Simulation summary

Q: What does DFT (PBE) give for BeCd2Se2Te [P3m1]?
A: The directionally averaged hole effective mass (harmonic mean) is 0.232 m₀, the Hill shear modulus is 19.22 GPa, the VRH Young's modulus is 50.82 GPa, the stiffness matrix element C11 is 73.20 GPa and the stiffness matrix element C12 is 31.92 GPa.

Task: estimate the DFT (PBE) result for SnPbBa2O6 [P4/mmm, #123] (remark: doubtful).
Answer: DOS within ~0.2 eV of EF 0.062 states/eV per atom

Q: What does AM05 give for VNbTi2O8 [Pmmm, #47]?
A: The calculated band gap Eg is 0.0 eV.

Task: estimate the GFN1-xTB (tight binding) result for ordered InP0.5As0.5 [P-4m2, #115] (+1% (001) biaxial strain).
Answer: average volume per atom 27 Å3/atom